crystal & system & method & remark & d(N_ads–Ru_surf), shortest [Å] & d_max(N-H) within the adsorbate [Å] & adsorbate N–N bond length [Å] \\
\hline
N2H4/Ru(10-15) precovered with tmm at a density of 2.2 nm⁻² & 1.35 nm² cell, tmm: trimethylenemethane & rev-vdW-DF2 & the layer rearranges into a lower form than its reference; the layer has a lower arrangement that the search missed; the search may have missed a lower arrangement of the layer & 2.20 & 1.04 & 1.46 \\